Task: estimate the HSE06 result for In8As7Sb (space group P-4m2).
Answer: theoretical Eg 0.28 eV